Simulation summary

When the reaction Al(CH3)3(g) → Al(CH3)2* + CH3* (dissociative adsorption; Al(CH3)2 goes to the As atom and CH3 to the Ga atom) at two bonded surface atoms (bare Ga and bare As) on clean (110) surface of GaAs (1.35 nm² cell) is calculated with RPBE//r2SCAN+rVV10 (remark: not checked against measurements), the adsorption energy before reaction (negative if bound) is 0.00 eV and the ΔE_rxn from the separated reactants to the product is -0.01 eV.
We ran HSE06-D3(BJ)//r2SCAN+rVV10 with a ωB97M-V cluster correction on the reaction O-H* + SiMe3(NHSiMe3) → O-SiMe2(NHSiMe3)* + CH4 (first ligand exchange) on α-cristobalite SiO2(101) at a hydroxyl coverage of 4.9 nm⁻² (one OH per silanol Si) (1.63 nm² cell) (remark: not checked against measurements) and found that its reactant adsorption energy (negative if bound) is -1.02 eV, its final-state energy with the by-product desorbed, referenced to the isolated reactants is -2.23 eV, its reaction energy ΔE from non-interacting reactants to adsorbed products, desorption not included is -2.45 eV and its desorption energy E_des of the gaseous product is 0.22 eV.
We ran r2SCAN+rVV10 on the etch step (*Si)(*SiH)2Si(OH) + H2O(g) → (*Si)(*SiH)Si(OH)2 + *SiH2 (H2O breaking the Si-Si chain bond) on Si(110) surface with each topmost Si atom bonded to one H atom (1.25 nm² cell) (remark: not checked against measurements) and found that its reactant adsorption energy (negative if bound) is -0.37 eV, its reaction energy ΔEr (product relative to isolated reactants) is 0.22 eV and its net energy change from non-interacting reactants to product at the preferred site among those tested is 0.10 eV.
When the reaction (O)2AlMe* + H2O → (O)2Al(OH)* + CH4 (co-reactant's ligand exchange; following O-H* + AlMe3 → O-AlMe2* + CH4 and then O-H* + O-AlMe2* → (O)2AlMe* + CH4; the grafted Al is bonded to one Al, two O and one OH of the surface) on hydroxylated alpha-Al2O3 (0001) surface with 15.3 bridging OH groups per square nanometre (1.37 nm² cell) is calculated with ωB97M-V//r2SCAN+rVV10 (remark: not checked against measurements), the adsorption energy before reaction (negative if bound) is -0.63 eV, the energy change on going from the separated reactants to the separated products is -0.85 eV, the best-site reaction energy including product desorption, from separated reactants to separated products (best of the sites found) is -1.36 eV, the product-complex energy relative to the separated reactants (products adsorbed, not yet desorbed) is -1.03 eV and the E_des of the gaseous product is 0.18 eV.
When the etch step (*N)2(*NH)Si(OH) + H2O(g) → (*N)(*NH)Si(OH)2 + *NH (H2O breaking the Si-N back bond (to *N)) on β-Si3N4(0001) with 6.0 OH and 6.0 NH per nm² (1.50 nm² cell) is calculated with HSE06-D3(BJ)//r2SCAN+rVV10 with a ωB97M-V cluster correction (remark: not checked against measurements; the surface is metastable, as it has a lower form), the reactant adsorption energy (negative if bound) is -0.57 eV and the reaction energy ΔEr (product relative to isolated reactants) is 0.56 eV.
We ran r2SCAN+rVV10 on the etch step Cl2(g) → Cl (on 1 Hf and 1 O) + Cl (on 1 Hf) (Cl2 breaking its Cl-Cl bond) on a-HfO2 surface, no adsorbates (1.19 nm² cell) (remark: not checked against measurements; one patch of a glass that a learned potential made) and found that its adsorption energy before reaction (negative if bound) is -0.83 eV and its ΔE from the separated reactants to the product is -1.59 eV.
When the etch step CHF3(g) → CF2 (near the surface, with no covalent bond to it) + F (on 1 Ti) + H (on 1 O) (CHF3 breaking its C-F bond) on bare anatase TiO2(001) (1.28 nm² cell) is calculated with rev-vdW-DF2//r2SCAN+rVV10 (remark: not checked against measurements), the adsorption energy before reaction (negative if bound) is -0.38 eV and the ΔE from the separated reactants to the product is 0.07 eV.
When the etch step (*Si)2(*SiF)GeF + HF(g) → (*Si)(*SiF)GeF2 + *SiH (HF breaking the Ge-Si back bond) on Si0.5Ge0.5(100)-(2×1), with one F on each dimer atom (at a site where one Ge atom starts bonded to F at 1.74, Si at 2.40, Si at 2.41, Si at 2.46 Å, 1.22 nm² cell) is calculated with r2SCAN+rVV10 (remark: not checked against measurements; one random arrangement of the alloy), the adsorption energy before reaction (negative if bound) is -0.58 eV and the ΔE from the separated reactants to the product is -0.04 eV.
We ran rev-vdW-DF2//r2SCAN+rVV10 on the reaction BH3(g) → BH2* + H* (dissociative adsorption; BH2 goes to the C atom and H to the Si atom) at an atom of a step's edge and a top atom bonded to it (bare Si and bare C) on 4H-SiC(000-1) with single-bilayer steps and hydrogen passivation everywhere but the reaction site (2.62 nm² cell) (remark: not checked against measurements) and found that its adsorption energy before reaction (negative if bound) is -2.05 eV and its ΔE_rxn from the separated reactants to the product is -3.23 eV.
When the ligand transfer F* + AlCl(CH3)2 → Cl* + AlF(CH3)2, which hands Cl to a top Ga atom (originally bonded to 5 F) on five-coordinate site of GaF3(01-12) (2.01 nm² cell) is calculated with ωB97M-V//r2SCAN+rVV10 (remark: not checked against measurements), the adsorption energy before reaction (negative if bound) is -2.27 eV.
When the etch step (*Ge)2GeF2 + H2O(g) → (*Ge)GeF2(OH) + *GeH (H2O breaking the Ge-Ge back bond; once the site has reacted with 1 HF) on Ge(100)-(2×1), with one H on each dimer atom (1.28 nm² cell) is calculated with HSE06-D3(BJ)//r2SCAN+rVV10 (remark: not checked against measurements), the reactant adsorption energy (negative if bound) is -0.32 eV and the reaction energy ΔEr (product relative to isolated reactants) is 0.32 eV.
We ran ωB97M-V//r2SCAN+rVV10 on the ligand transfer F* + Si(CH3)4 → CH3* + SiF(CH3)3, which hands CH3 to the added Hf atom (originally bonded to 6 F) on HfF4(100) with an extra HfF4 formula unit (1.52 nm² cell) (remark: not checked against measurements) and found that its adsorption energy before reaction (negative if bound) is -0.43 eV, its energy change of reaction, separated reactants to products after desorption is 0.72 eV, its final-state energy before desorption, relative to the separated reactants is -0.32 eV and its desorption energy (E_des) of the gas-phase product is 1.04 eV.
When the reaction MoF6 → MoF5* + F* (dissociative adsorption) on TiN(100) clean surface (1.16 nm² cell) is calculated with RPBE//r2SCAN+rVV10 (remark: not checked against measurements; its electronic state is in doubt), the adsorption energy before reaction (negative if bound) is -2.96 eV.
We ran RPBE//r2SCAN+rVV10 on the reaction Ge2H6(g) → GeH3* + GeH3* (dissociative adsorption) at the two atoms of one dimer (bare Si and bare Si) on otherwise H-terminated Si0.25Ge0.75(001)-(2×1) (2.51 nm² cell) (remark: not checked against measurements; one random arrangement of the alloy) and found that its adsorption energy before reaction (negative if bound) is 0.21 eV and its product energy referenced to the separated reactants, at the energetically preferred site found is -1.81 eV.
When the reaction O-H* + HfCl4 → O-HfCl3* + HCl (first ligand exchange) on hydroxylated bixbyite In2O3(111) with 3.4 bridging OH/nm² (1.78 nm² cell) is calculated with ωB97M-V//r2SCAN+rVV10 (remark: not checked against measurements), the adsorption energy before reaction (negative if bound) is -2.90 eV and the best-site reaction energy including product desorption, from separated reactants to separated products (best of the sites found) is -1.32 eV.
We ran RPBE//r2SCAN+rVV10 on the etch step ClF3(g) → ClF2 (near the surface, with no covalent bond to it) + F (on 1 S), where the ClF2 is held as an anion (ClF3 breaking its Cl-F bond) on monolayer WS2 (1.39 nm² cell) (remark: not checked against measurements) and found that its reactant adsorption energy (negative if bound) is 0.07 eV and its reaction energy ΔEr (product relative to isolated reactants) is 0.34 eV.